Computed values

At the r²SCAN+rVV10 with HSE06 band edges level, the CaAgAs(0001)/Sr₂PdO₃(001) heterointerface (remark: this method missed its lab check) shows a conduction-band offset (CaAgAs minus Sr₂PdO₃) of 0.08 eV.